Compound; Space group; Method; Refractive index √ε_∞ (PBEsol); Energy of the lowest phonon connecting the band edges [meV]
molybdenum difluoride dioxide; Fmm2; GGA-PBEsol; 1.95; 11.7
RbSrTiNbO6; Cm; GGA-PBEsol; 2.33; 11.4